First-principles data

Compound & System & Functional & Remark & Electric quadrupole interaction constant C_Q(⁶⁷Zn) [MHz] \\
\hline
InGaZnO$_4$ in the amorphous state & Zn atom (bonded to 4 O; 3.17 Å from the defect) at interstitial H (charge -1; as a hydroxyl; nearest metals Zn at 2.3 Å, Zn at 2.5 Å, Ga at 2.6 Å, Zn at 2.6 Å and Ga at 2.7 Å) & HSE06 on r2SCAN geometries & such values missed their lab check; a learned potential made the glass; metals trap two of the electrons, and in HSE06 such forms are almost never as stable as charge +1 & 22.3 \\